Fe3Ir13 (Amm2, No. 38) was studied in PET-OMat-S (machine-learned potential), where its formation energy equals 0.0 eV/atom.